[harmonic transition-state theory on rev-vdW-DF2] reaction H2O2* → 2 OH* on Rh(111) precovered with 1.3 hfac per nm², 1.57 nm² cell, hfac: hexafluoroacetylacetonate (remark: this method missed its lab check on clean surfaces' barriers; the saddle is mainly another motion than the bond's breaking): log10 of the reverse rate coefficient in s⁻¹ per surface site at 300 °C, for unit coverages of the reacting species = -11.4
[r²SCAN+rVV10] amorphous La2Hf2O7, reaction Hf-O + NH3 → Hf-NH2 + H-O of one molecule with one Hf-O bond, at one 2.02 Å bond picked as typical, with the attacked Hf bonded to 6 O, and the leaving O to 2 Hf and 1 La at angles of 104° and 138° to the bond (remark: barely checked against measurements; a learned potential made the glass; other bonds change too; probably about 0.2 eV too low, to judge by coupled cluster on molecules; the search is unsure in glasses with a metal; the attacked bond doesn't fully break): E(TS) − E(free molecule) − E(empty glass) = 2.18 eV